Computed values

Within PBE, La2CoZrO6 (Fm-3m) (remark: not the ground state) is found to have a computed band gap of 0.00 eV.

Within PBE+D3(BJ), trigonal sulphur (P3₁21) (+1.5% biaxial strain in the (0001) plane) is found to have a computed band gap of 1.94 eV. In the lab, unstrained S (Fddd) shows a band gap of 2.6 eV (300 K).

orthorhombic boron nitride (Fmm2) was studied in PBE0@PBE, where its computed band gap equals 5.34 eV. Experiment gives BN (hexagonal, P63/mmc) a band gap of 6.4 eV (approximate).

In4PAs3 (Cm) was studied in HSE03, where its computed band gap equals 0.22 eV.

Within HSE06@PBE, monoclinic YGa₂N₃ (Cm) (at 5 GPa) is found to have a computed band gap of 2.49 eV.

cubic rubidium lead triiodide (Pm3̄m) (at 2 GPa) was studied in PBEsol, where its computed band gap equals 0.63 eV.

ZrSi (Cmmm) was studied in revPBE, where its computed band gap equals 0.00 eV. Experiment gives ZrSi (B27, Pnma) a band gap of 0 eV (metallic, no gap).

In5AlP6 (Pm) (+1% biaxial strain in the (001) plane) was studied in PBE, where its computed band gap equals 0.70 eV.

Si5Ge3 (P-43m) (+2.4% biaxial strain in the (111) plane) was studied in PBE0@PBE (remark: doubtful: the k-points may have missed a band edge, or a crossing of bands), where its computed band gap equals 1.51 eV.

Within HSE03, rhombohedral Bi₂Sb₂S₃Se₃ (R3m) (at 2 GPa) is found to have a computed band gap of 0.44 eV.

Within HSE06@PBE, an ultrathin sheet of Pb₂SSe (+1% uniaxial strain in its plane, at right angles to a shortest lattice vector) is found to have a computed band gap of 1.83 eV.

Within r²SCAN, WMo3N4 (C2/m) (-1.2% biaxial strain in the (100) plane) is found to have a computed band gap of 0.00 eV.

Within rev-vdW-DF2, orthorhombic PbSiCSn (Pmm2) (+2% uniaxial strain along [010]) is found to have a computed band gap of 0.00 eV.

Within PBEsol, Sr2TiNbO6 (P4/mmm) is found to have a computed band gap of 0.00 eV.

Within revPBE, Sc2O3 (R-3c) (at 15 GPa) is found to have a computed band gap of 4.45 eV. In experiments on Sc2O3 (Ia-3) at ambient pressure, the band gap is 5.7 eV.

hexagonal In₃B₃N₅P (P6̄m2) was studied in rev-vdW-DF2, where its computed band gap equals 0.00 eV.